DFT results

At the r²SCAN level, rhombohedral InGaSe3 in No. 155 shows a C33 of 110.8 GPa, a C44 of 13.21 GPa, a Voigt-Reuss-Hill Poisson ratio ν_VRH of 0.370, a longitudinal sound speed in the polycrystalline material of 4.045 km/s, a transverse acoustic velocity vT in polycrystalline form of 1.835 km/s and a ΘD (elastic) of 214.6 K.
At the r²SCAN level, KBiHf2O6 in P4/mmm shows a C33 of 383.8 GPa, a C44 of 75.87 GPa, a Voigt-Reuss-Hill Poisson ratio ν_VRH of 0.279, a longitudinal sound speed in the polycrystalline material of 5.982 km/s, a transverse acoustic velocity vT in polycrystalline form of 3.312 km/s and a ΘD (elastic) of 459.6 K.
According to DFT-LDA, rhombohedral CsO3Cl in No. 160 has a C33 of 32.04 GPa, a C44 of 12.58 GPa, a Voigt-Reuss-Hill Poisson ratio ν_VRH of 0.283, a longitudinal sound speed in the polycrystalline material of 3.253 km/s, a transverse acoustic velocity vT in polycrystalline form of 1.790 km/s and a ΘD (elastic) of 227.6 K.
At the rev-vdW-DF2 level, rhombohedral Sc2SeTe2 in No. 166 shows a C33 of 43.55 GPa, a C44 of 12.02 GPa and a Voigt-Reuss-Hill Poisson ratio ν_VRH of 0.238.
According to GGA-PBEsol, SiSn in P-3m1 has a C33 of 118.0 GPa and a C44 of 22.22 GPa.
According to GGA-PBE, hexagonal LaH2Cl in No. 191 has a C33 of 170.4 GPa, a C44 of 0.31 GPa and a Voigt-Reuss-Hill Poisson ratio ν_VRH of 0.357.
At the GGA-PBEsol level, SrPd5 in P6/mmm shows a C33 of 250.3 GPa, a C44 of 60.44 GPa, a Voigt-Reuss-Hill Poisson ratio ν_VRH of 0.308, a longitudinal sound speed in the polycrystalline material of 4.661 km/s, a transverse acoustic velocity vT in polycrystalline form of 2.456 km/s and a ΘD (elastic) of 311.5 K.
At the GGA-PBEsol level, tetragonal YSc2AlN4 in No. 139 shows a C33 of 438.9 GPa, a C44 of 146.8 GPa, a Voigt-Reuss-Hill Poisson ratio ν_VRH of 0.216, a longitudinal sound speed in the polycrystalline material of 9.056 km/s, a transverse acoustic velocity vT in polycrystalline form of 5.449 km/s and a ΘD (elastic) of 796.2 K.